DFT results

DFT-r2SCAN predicts that cubic BN (F-43m) doped with Zn on 3.12% of the B sites (2.7×10²¹ cm⁻³) (neutral dopants arranged periodically, fixed undoped r2SCAN cell, without spin-orbit interaction) (remark: not checked against measurements; its carriers are neither clearly free nor bound; the valence band edge is ill-defined) has a shift of the lowest minority-spin VBM-derived level upon doping of -0.597 eV, a spectral weight of the lowest-energy component of the split valence band maximum in the minority-spin channel of 41 %, a doping-induced shift of the second-lowest level of the split valence band edge (minority spin) of 0.505 eV and a minority-spin spectral weight of the second-lowest level of the split valence band edge of 55 %.

DFT-r2SCAN predicts that a freestanding (11-20) thin film (t = 1.4 nm) of trigonal Ni2Al3 in P-3m1 (7 atomic layers, 300 K, current along [1-100]) (remark: not checked against measurements) has a ballistic conductance per unit width of 10.6 G₀/nm, a ballistic Landauer conductance per cross-sectional area G/A of 0.584 ×10¹⁵ S/m², a ballistic G/A as a fraction of the bulk value of 1.02 and a CRTA conductivity divided by the bulk value at identical τ of 0.704.